Within CCSD(T)//ωB97X-D3(BJ), gaseous HfCpBr (name: bromo(cyclopentadienyl)hafnium) (remark: not checked against measurements) is found to have a vertical electron detachment energy of the anion of 0.86 eV.
gaseous CoOBr2 (name: dibromooxocobalt) was studied in r2SCAN-D4//ωB97X-D3(BJ) (remark: not checked against measurements; the double hybrid and the other functionals disagree; an electronic state is unsure; not a one-electron transition, so may not be a spectrum's first strong band), where its vertical electron detachment energy of the anion equals 4.33 eV.
Within PBE0-D3(BJ)//ωB97X-D3(BJ), gaseous CF3CN (name: trifluoroacetonitrile) (remark: not checked against measurements) is found to have a vertical electron detachment energy of the anion of 1.37 eV.
Within B2GP-PLYP-D3(BJ)//ωB97X-D3(BJ), gaseous tBu (name: tert-butyl radical) (remark: not checked against measurements; the ion is at best metastable) is found to have a vertical electron detachment energy of the anion of 0.32 eV.